When CaMgAsO4F (space group C2/c) is calculated with MGGAC, the calculated band gap is 5.6 eV.